Simulation summary

Q: What does r2SCAN+rVV10 give for perovskite CaTiO₃ with 1 La and 1 Na both substituting for Ca per 8 formula units (lowest-energy configuration found, zero stress, space group Pm, pseudocubic axes with a ≤ b ≤ c) (remark: not checked against measurements; the perovskite cell's tilts and polarity may come from its cation order)?
A: The mean interoctahedral B–X–B bond angle is 155.7 degrees and the maximum deviation of the cell angles from 90° is 0.6 degrees.

Task: estimate the r2SCAN+rVV10 result for RP-structured Sr₅Hf₄O₁₃ (zero-stress Cmc2_1 structure, axes as in the ideal tetragonal RP cell, a ≤ b) (remark: not checked against measurements).
Answer: mean interoctahedral B–X–B bond angle 158.5 degrees

Q: What does PBEsol give for perovskite CaTiO₃:(Bi,K) with 1 Bi and 1 K on the Ca sublattice, 8 formula units (lowest-energy configuration found, zero stress, space group Pm, pseudocubic axes with a ≤ b ≤ c) (remark: not checked against measurements; the perovskite cell's tilts and polarity may come from its cation order; functionals give different space groups)?
A: The mean interoctahedral B–X–B bond angle is 155.9 degrees and the maximum deviation of the cell angles from 90° is 0.1 degrees.

Task: estimate the LDA result for (Ca, Zr) co-substituted perovskite SrTiO₃ (6 Ca on Sr sites and 6 Zr on Ti sites per 8 formula units) (SG P1, 1 SQS cell, unstressed, pc axes a ≤ b ≤ c) (remark: not checked against measurements; the perovskite cell's tilts and polarity may come from its cation order).
Answer: mean interoctahedral B–X–B bond angle 148.4 degrees and maximum deviation of the cell angles from 90° 1.5 degrees